Computed values

Within r2SCAN, a (10-10) slab of MgSc2Pd3 (space group P-3m1, #164) (thickness t = 11.9 Å) is found to have a mean distance to the nearest neighbour of 2.726 Å, a distance between the film's outermost nuclei of 10.55 Å and a shortest distance between two atoms of 2.636 Å.

A (010) slab of Sr2CaIn2As4 (space group C2/m, #12) (thickness t = 8.5 Å) was studied in PBEsol, where its mean distance to the nearest neighbour equals 2.753 Å, its distance between the film's outermost nuclei equals 7.620 Å and its shortest distance between two atoms equals 2.362 Å.

Within r2SCAN, a (010) slab of Ta5Mo3 (space group C2/m, #12) (thickness t = 6.4 Å) is found to have a mean distance to the nearest neighbour of 2.595 Å, a distance between the film's outermost nuclei of 4.698 Å and a shortest distance between two atoms of 2.444 Å.

The (100) surface of AuAsTe (space group C2/m) (11.8 Å film) was studied in r2SCAN, where its mean distance to the nearest neighbour equals 2.586 Å, its distance between the film's outermost nuclei equals 9.341 Å and its shortest distance between two atoms equals 2.526 Å.

Within r2SCAN+D3(BJ), a two-dimensional (2D) nanosheet of VSn2Se6 (space group C2/m, #12) (layer count 2) is found to have a mean distance to the nearest neighbour of 2.594 Å, a height between the outermost atoms of 9.478 Å and a mean spacing of the layers of 6.082 Å.

Within r2SCAN, a (100) slab of YRh2GaSi (space group P4/nmm, #129) (thickness t = 8.1 Å) is found to have a mean distance to the nearest neighbour of 2.500 Å, a distance between the film's outermost nuclei of 6.334 Å and a shortest distance between two atoms of 2.315 Å.

Within r2SCAN, a (110) slab of TiPd2In (space group Fm-3m, #225) (thickness t = 9.0 Å) is found to have a mean distance to the nearest neighbour of 2.662 Å, a distance between the film's outermost nuclei of 7.099 Å and a shortest distance between two atoms of 2.625 Å.

The (001) surface of MnAlSi (space group P4/nmm) (17.1 Å film) was studied in PBEsol, where its mean distance to the nearest neighbour equals 2.447 Å, its distance between the film's outermost nuclei equals 14.98 Å and its shortest distance between two atoms equals 2.392 Å.

A (001) slab of AgZn4 (space group Immm, #71) (thickness t = 6.8 Å) was studied in r2SCAN, where its mean distance to the nearest neighbour equals 2.672 Å, its distance between the film's outermost nuclei equals 5.605 Å and its shortest distance between two atoms equals 2.639 Å.

A (110) slab of MgNbCo2 (space group Fm-3m, #225) (thickness t = 8.4 Å) was studied in r2SCAN, where its mean distance to the nearest neighbour equals 2.511 Å, its distance between the film's outermost nuclei equals 6.884 Å and its shortest distance between two atoms equals 2.449 Å.

A sheet of NiTeS (space group P3m1) (1 layer) was studied in r2SCAN+D3(BJ), where its mean distance to the nearest neighbour equals 2.373 Å, its height between the outermost atoms equals 2.590 Å and its lattice constant a equals 3.504 Å.

The (100) surface of Yb3Co (space group Pnma) (3.6 Å film) was studied in r2SCAN, where its mean distance to the nearest neighbour equals 2.863 Å, its distance between the film's outermost nuclei equals 3.297 Å and its shortest distance between two atoms equals 2.797 Å.

Within HSE06+D3, a two-dimensional (2D) nanosheet of Sr2TeBr2 (space group R-3m, #166) (1L) is found to have a mean distance to the nearest neighbour of 3.123 Å, a height between the outermost atoms of 6.950 Å and a lattice constant a of 4.642 Å.

A (101) slab of SrLa3Zn2 (space group P4/mmm, #123) (thickness t = 7.2 Å) was studied in r2SCAN, where its mean distance to the nearest neighbour equals 3.165 Å, its distance between the film's outermost nuclei equals 5.671 Å and its shortest distance between two atoms equals 3.045 Å.

Within PBEsol, a (010) film of VNi2Ge (about 8 Å thick (on the ordered crystal's own axes), with Pt for the outermost Ni) is found to have a mean distance to the nearest neighbour of 2.398 Å, a height between the outermost atoms of 6.232 Å and a distance from a replaced site to the nearest atom of the rest of the film of 2.501 Å.

Within r2SCAN, a (001) slab of NbGe (space group P213, #198) (thickness t = 12.7 Å) is found to have a mean distance to the nearest neighbour of 2.639 Å, a distance between the film's outermost nuclei of 11.12 Å and a shortest distance between two atoms of 2.614 Å.

A (100) slab of CaPtAl (space group P4/nmm, #129) (thickness t = 10.5 Å) was studied in r2SCAN, where its mean distance to the nearest neighbour equals 2.685 Å, its distance between the film's outermost nuclei equals 8.374 Å and its shortest distance between two atoms equals 2.431 Å.

Within HSE06, a (100) slab of CdHg2S3 (space group I-4m2, #119) (thickness t = 4.1 Å) is found to have a mean distance to the nearest neighbour of 2.464 Å, a distance between the film's outermost nuclei of 2.569 Å and a shortest distance between two atoms of 2.461 Å.

A (010) slab of strontium tungstate (SrWO4) (space group Cmc21, #36) (thickness t = 14.5 Å) was studied in PBEsol, where its mean distance to the nearest neighbour equals 1.967 Å, its distance between the film's outermost nuclei equals 12.76 Å and its shortest distance between two atoms equals 1.780 Å.

A (100) slab of EuIn4 (space group C2/m, #12) (thickness t = 11.1 Å) was studied in PBEsol, where its mean distance to the nearest neighbour equals 2.989 Å, its distance between the film's outermost nuclei equals 10.06 Å and its shortest distance between two atoms equals 2.832 Å.

A (010) slab of ZrNbSi (space group Pnma, #62) (thickness t = 5.4 Å) was studied in r2SCAN, where its mean distance to the nearest neighbour equals 2.645 Å, its distance between the film's outermost nuclei equals 3.788 Å and its shortest distance between two atoms equals 2.577 Å.

A (10-10) slab of TiMn2O6 (space group P-31m, #162) (thickness t = 8.3 Å) was studied in r2SCAN (remark: not the ground state), where its mean distance to the nearest neighbour equals 1.802 Å, its distance between the film's outermost nuclei equals 7.071 Å and its shortest distance between two atoms equals 1.748 Å.

Within r2SCAN, a (0001) slab of hafnium digermanide (HfGe2) (space group P6222, #180) (thickness t = 11.6 Å) is found to have a mean distance to the nearest neighbour of 2.739 Å, a distance between the film's outermost nuclei of 9.377 Å and a shortest distance between two atoms of 2.721 Å.

A (10-10) slab of La2PtAs2 (space group P63/mmc, #194) (thickness t = 15.0 Å) was studied in r2SCAN, where its mean distance to the nearest neighbour equals 2.834 Å, its distance between the film's outermost nuclei equals 13.57 Å and its shortest distance between two atoms equals 2.415 Å.

A (110) slab of Ta5Mo4 (space group I4/mmm, #139) (thickness t = 20.4 Å) was studied in r2SCAN, where its mean distance to the nearest neighbour equals 2.740 Å, its distance between the film's outermost nuclei equals 18.16 Å and its shortest distance between two atoms equals 2.712 Å.

A (11-20) slab of ZnAlPS (space group R3m, #160) (thickness t = 5.7 Å) was studied in HSE06, where its mean distance to the nearest neighbour equals 2.286 Å, its distance between the film's outermost nuclei equals 4.252 Å and its shortest distance between two atoms equals 2.226 Å.

A (001) slab of Sr8Ca (space group I4/mmm, #139) (thickness t = 8.8 Å) was studied in r2SCAN, where its mean distance to the nearest neighbour equals 4.160 Å, its distance between the film's outermost nuclei equals 6.063 Å and its shortest distance between two atoms equals 4.071 Å.

Within r2SCAN, a (100) slab of RhCo2Pt (space group I-4m2, #119) (thickness t = 5.5 Å) is found to have a mean distance to the nearest neighbour of 2.575 Å, a distance between the film's outermost nuclei of 3.757 Å and a shortest distance between two atoms of 2.557 Å.

The (001) surface of TaNb2W8 (space group C2/m) (13.7 Å film) was studied in r2SCAN, where its mean distance to the nearest neighbour equals 2.699 Å, its distance between the film's outermost nuclei equals 12.73 Å and its shortest distance between two atoms equals 2.565 Å.

A (110) slab of Nb2VMo (space group Fm-3m, #225) (thickness t = 8.9 Å) was studied in r2SCAN, where its mean distance to the nearest neighbour equals 2.664 Å, its distance between the film's outermost nuclei equals 6.639 Å and its shortest distance between two atoms equals 2.648 Å.

A (110) slab of HfPd2Ag (space group P4/mmm, #123) (thickness t = 12.0 Å) was studied in r2SCAN, where its mean distance to the nearest neighbour equals 2.735 Å, its distance between the film's outermost nuclei equals 9.853 Å and its shortest distance between two atoms equals 2.663 Å.

Within HSE06, a (100) slab of In3Al2P3As2 (space group Imm2, #44) (thickness t = 8.2 Å) is found to have a mean distance to the nearest neighbour of 2.452 Å, a distance between the film's outermost nuclei of 7.306 Å and a shortest distance between two atoms of 2.327 Å.